DFT results

1. NbV3O6 in R3, double counting: following, bands: r2scan, kelvin: 600, wavelength: 633: r2SCAN+DMFT at 600 K with no U on the anions reflectivity at 633 nm (DMFT) 21 %, DMFT absorption coefficient at 633 nm 13.0 per μm, DMFT absorption onset (α = 5 μm⁻¹) in the insulating state 1.1 eV, DMFT solar absorptance of a 200 nm film 82 %
2. Ni3MnO6 in R3, double counting: following, bands: r2scan, kelvin: 600, wavelength: 633: r2SCAN+DMFT at 600 K with no U on the anions reflectivity at 633 nm (DMFT) 28 %, DMFT absorption coefficient at 633 nm 19.6 per μm, DMFT absorption onset (α = 5 μm⁻¹) in the insulating state 0.7 eV, solar absorptance αs of the 200 nm insulating film (DMFT) 93 %